At the rSCAN level, the (010) ordered GaP0.6As0.4 surface in Imm2 (9.8 Å film) shows an electron affinity χ of 4.23 eV. At the r2SCAN level, TiPd4Al3 in R-3m shows a cell parameter a of 4.361 Å and a c-axis lattice parameter of 21.27 Å.